According to hybrid DFT (HSE06), a neutral La-on-Fe antisite in La2Ru3Fe [R-3m] (24-atom cell) has an average DOS within approximately ±0.4 eV of the Fermi level of 0.606 states/eV per atom, a spin polarisation near the Fermi level of -21.03 %, a M_tot per cell of 13.95 μB and a max. atomic spin moment ms of 3.201 μB. At the hybrid DFT (HSE06) level, a (010)-oriented surface of CuGa2AsSe2 [Cmc21] (6.8 Å film) shows an ionization potential of 5.63 eV. According to r2SCANh, Cs2KRbTe4Se2 [Cm] (remark: doubtful: it includes the strain energy of another functional's geometry) has an enthalpy of mixing ΔH_mix from the Cm end members Cs2KRbTe6 and Cs2KRbSe6 of 50.23 meV atom⁻¹. At the RS-DDH level, a C_O center (site 3 of 4) in monoclinic lanthanum orthotantalate (3.12% C) shows a calculated maximum gap around the Fermi energy of 2.945 eV, a calculated HOMO-LUMO energy gap ΔEHL of 2.945 eV, a M_tot per cell of 2 μB and a max. atomic spin moment ms of 0.718 μB. At the hybrid DFT (HSE06) level, K2PtSb2 [Cmcm] shows a calculated minimum direct energy gap of 1.169 eV. According to DFT (LDA), Y2Sc3In2N7 [I4mm] (remark: doubtful: it includes the strain energy of another functional's geometry) has a formation energy of -1.76 eV per atom. According to r2SCAN+D3(BJ), a sheet of Bi2Sb2STe5 [P2/m] (1 layer) has an ionization potential of 5.32 eV. According to r2SCAN+D3(BJ), GaAl5N3P3 [P3m1] has a calculated HOMO-LUMO energy gap ΔEHL of 0.000 eV. At the DFT (r2SCAN) level, Mn substituting for Hg in Cu2HgSnTe4 [I-42m] (1 in 4) shows a unit-cell parameter a of 6.269 Å, a c-axis length of 12.27 Å, a mean dopant–neighbour distance over the 4 closest atoms of 2.745 Å and a relative change in mean atomic volume of -0.957 %. At the DFT (r2SCAN) level, a Te_Mo center in cubic perovskite BaMoO3 [Pm-3m] (1 in 8) shows a unit-cell parameter a of 4.074 Å and a relative change in mean atomic volume of 2.721 %. At the r2SCAN+D3(BJ) level, a free-standing 2D crystal of PtTeSe4 [C2/m] (1 layer) shows an ionization potential of 5.21 eV. According to DFT (PBEsol), a (111)-oriented surface of Cs2CeCl6 (dicesium cerium hexachloride) [Fm-3m] (18.3 Å film) has a calculated band gap Eg of 1.85 eV. At the rev-vdW-DF2 level, a free-standing 2D crystal of RhPoAt [C2/m] (3 layers) shows a conduction band minimum below the vacuum level of 4.12 eV. According to hybrid DFT (HSE06), the (110) surface of NiTeO4 [Imma] (4.3 Å film) (remark: not the ground state) has a calculated band gap Eg of 2.98 eV. At the hybrid DFT (HSE06) level, As substituting for P (site 2 of 2) in RbNaMg2P2 [P4mm] (6.25% As) (remark: doubtful) shows a c-axis length of 7.938 Å and a relative change in mean atomic volume of 0.368 %. According to DFT (PBEsol), PbGe3STe2Se [Cm] has a highest zone-center phonon frequency of the computed cell of 191.2 1/cm.